Compound & Space group & Case & Functional & Remark & Result \\
\hline
NbGaPb2O6 & P4/mmm & - & HSE06 hybrid DFT & - & computed band gap 2.19 eV \\
Mn3Sr2As2O2 & I-4m2 & cell parameters taken from Ba2Mn3As2O2 & vdW-DF & - & net spin moment 0.51 Bohr magnetons per atom \\
Nb2MoCN2 & I4/mmm & - & r2SCAN meta-GGA & - & mass density 8.289 g/cm³; average nearest-neighbor distance 2.139 Å; a-axis lattice constant 3.106 Å; length of lattice vector c 13.36 Å; mean distance between the molybdenum site and the 6 closest atoms 2.214 Å \\
Ti5Ag & P-6m2 & - & WC & - & enthalpy of formation 0.03 eV atom⁻¹ \\
Ba2CN2BrCl & Cm & - & HSE06 hybrid DFT & - & isotropic aggregate V_S 1.734 km/s; Debye temperature from elastic constants 195.7 K \\
Mn2N & P6_3/mmc & - & MACE-MPA-0 (machine-learned potential) & without LO-TO splitting & highest Γ-point phonon frequency 392 cm⁻¹ \\
Al2Ga3As2Sb3 & R3m & - & DFT-LDA & doubtful: the gap is so narrow that the bands may be inverted & electron effective mass 0.04 m₀ \\
TaMoSi2C4 & P3m1 & at 4 GPa & HSE06 hybrid DFT & without LO-TO splitting & highest Γ-point phonon frequency 795 cm⁻¹ \\